| compound | space group | case | method | remark | result | observed |
|---|---|---|---|---|---|---|
| rhombohedral AuInO₂ | R3̄m, #166 | - | HSE06 hybrid DFT | - | V/N 14.7 Å3/atom | - |
| trigonal lithium indium ditelluride (LiInTe₂) | P3̄m1, #164 | - | HSE06 hybrid DFT | - | theoretical electronic band gap 0.77 eV | LiInTe2 (tetragonal, I-42d): band gap = 1.5 eV (direct) |
| Pb3Sn2SeTe4 | R-3m | +1.6% biaxial strain in the (11-20) plane, other dimensions held | HSE06 hybrid DFT | - | lowest zone-centre optic mode frequency (negative when imaginary) -44.44 cm-1 | - |
| MnP-type tungsten monophosphide | Pnma, #62 | (010) in-plane biaxial strain of -2% | DFT (PBEsol) | - | density of states within about 0.2 eV of the Fermi energy 0.385 states/eV per atom; strain energy 18.65 meV/atom; mean in-plane normal stress in the tension-positive convention -10.50 GPa | - |
| rhombohedral Sr₂CuZn | R3m, #160 | - | DFT (PBEsol) | - | Debye temperature ΘD from the average sound velocity 162.4 K | - |
| tetragonal SrCuGaN | P4/nmm, #129 | - | optB88-vdW | - | V/N 17.7 Å3/atom | - |
| IrRe3 | Pm-3m | - | vdW-DF-cx | - | V/N 14.5 Å3/atom | - |
| orthorhombic RbLi₂H₃ | Immm, #71 | - | r2SCAN meta-GGA | - | directional harmonic mean hole mass ⟨1/mh*⟩⁻¹ 0.515 m_e | - |
| monoclinic In₂AlGaTe₄ | Cm, #8 | - | r2SCAN meta-GGA | - | highest zone-center phonon frequency of the computed cell 333.3 cm-1; energy relative to the composition-weighted average of InAlTe₂ and InGaTe₂ in their Cm forms 0.987 meV/atom | - |
| rhombohedral CsIBr₆ | R3̄m, #166 | - | r2SCAN meta-GGA | - | heat of formation -0.67 eV per atom | - |
| NaCl-type chromium monocarbide | - | - | revTPSS | - | density of states within about 0.2 eV of the Fermi energy 0.810 states/eV per atom; mean Fermi speed 2.442 10⁵ m/s; DOS spin polarization near EF 61.88 %; largest atomic spin magnetic moment 1.815 μ_B | - |
| hexagonal copper aluminium disulphide (CuAlS₂) | P6₃/mmc, #194 | [112̄0] axis strained uniaxially by -1.2% | GAM | - | strain energy 0.842 meV/atom; uniaxial stress (tension positive) -1.094 GPa | - |
| rhombohedral Pb₅SSe₂Te₂ | R3̄m, #166 | - | DFT-LDA | doubtful: it includes the strain energy of another functional's geometry | heat of formation -0.46 eV per atom | - |
| trigonal HfTiPtSe₆ | P3m1, #156 | - | r2SCAN+D3(BJ) | - | V/N 22.9 Å3/atom | - |
| MgCdZnS3 | R3m | +1% uniaxial strain along [11-20] | r2SCAN meta-GGA | - | c-axis lattice parameter 29.40 Å; ρ_calc 3.656 g cm⁻³; average nearest-neighbour interatomic distance 2.410 Å; distance from cadmium to the closest atom in its first coordination shell 2.510 Å; largest Cd–ligand distance in the first coordination shell 2.540 Å; ⟨ε⊥⟩ -0.333 % | - |
| Mg3Sc3Pt2 | P-62m | - | r2SCAN meta-GGA | doubtful | density of states within about 0.2 eV of the Fermi energy 0.672 states/eV per atom | - |
| tetragonal CuNi₄AlP | P4/mmm, #123 | - | DFT (PBEsol) | - | room-temperature resistivity 9.7 uOhm cm | - |
| cubic MgGaPd₂ | Fm3̄m, #225 | - | rVV10 | - | V/N 15.7 Å3/atom | - |
| rhombohedral AgCNS | R3m, #160 | [11̄00] axis strained uniaxially by +0.5% | DFT (PBEsol) | - | strain energy 0.021 meV/atom; uniaxial stress (tension positive) 0.062 GPa | - |
| GaAlPSb | P3m1 | - | vdW-DF3-opt2 | - | theoretical lowest direct bandgap 0.228 eV | - |
| trigonal CsPtO₆I | P312, #149 | - | MACE-MPA-0 (machine-learned potential) | - | incompressibility 29 GPa | - |
| cubic Ti₃Pt | Pm3̄n, #223 | - | rVV10 | - | lowest zone-centre optic mode frequency (negative when imaginary) 110.3 cm-1 | - |
| tetragonal Ta₃Cr | P4/mmm, #123 | (100) in-plane biaxial strain of -1% | HSE06 hybrid DFT | without LO-TO splitting | highest-frequency Γ mode without LO–TO splitting 276 cm-1 | - |
| monoclinic HfSnS₂Se₂ | C2/m, #12 | - | HSE06 hybrid DFT | - | theoretical electronic band gap 0.46 eV | - |
| tetragonal RbCsMgBr₄ | I4mm, #107 | - | PET-OMat-S (machine-learned potential) | - | heat of formation -1.79 eV per atom | - |
| tetragonal AgZnNO₄ | I4̄, #82 | - | r2SCAN meta-GGA | - | V/N 12.4 Å3/atom | - |
| monoclinic MgZn₃Hg₂S₅Se | Cm, #8 | - | DFT (PBEsol) | - | effective mass of electrons 0.10 m_e | - |
| L12-ordered Pt₃Ni | - | +6.75% shear, axes [110] and [001] | vdW-DF-C09 | - | density of states within about 0.2 eV of the Fermi energy 1.565 states/eV per atom; mean Fermi speed 2.934 10⁵ m/s; DOS spin polarization near EF -41.98 %; largest atomic spin magnetic moment 0.692 μ_B; shear stress τ 8.343 GPa | - |
| triclinic AuGaTe₂ | P1, #1 | (001)-plane biaxial strain: +1%, cell clamped out of plane | M08-SO | - | theoretical electronic band gap 2.63 eV | - |
| trigonal CaMg₂Se₃ | P3̄m1, #164 | in the unit cell of CaMg₂S₃ | r2SCAN meta-GGA | - | average nearest-neighbour interatomic distance 2.654 Å; Se-site bond length averaged over the 6 nearest neighbours 2.685 Å | - |
| gamma-MoC | P-6m2 | - | SCAN | - | density of states within about 0.4 eV of the Fermi energy 0.211 states/eV per atom | - |
| hexagonal BiTeF | P6₃mc, #186 | (0001) in-plane biaxial strain of -2% | r2SCAN+D3(BJ)-ATM | - | average electronic part of the relative permittivity 8.004; n_avg (long-wavelength limit, mean over directions) 2.829 | - |